Computed values

crystal  symmetry  functional  remark  ΔEf [eV/atom]
HfSi5C6  R3  MS1  -  -0.15
CdZn3  R-3m  PET-OMat-S (machine-learned potential)  -  0.06
Ga2In2Se3Te  R3m  rVV10  -  -0.45
ZnHg3SeTe3  Cm  DFT-LDA  doubtful: it includes the strain energy of another functional's geometry  -0.21
MnAu2GeSe4  I-42m  PET-OMat-S (machine-learned potential)  -  -0.15
NbCoO3  R-3  r²SCAN  -  -2.11
Li7Sb  P-6m2  MACE-MPA-0 (machine-learned potential)  -  -0.23
K3OI  Pm-3m  N12  -  -1.15
Bi3Y4Sb  Cmmm  PET-OMat-S (machine-learned potential)  -  -0.95
Y2CsRbSe4  P-6m2  r²SCAN  -  -2.04
Zn2TiSb  I-4m2  HSE  doubtful: it includes the strain energy of another functional's geometry  -0.20
ScInAu2Se3S  P1  r²SCAN  -  -0.76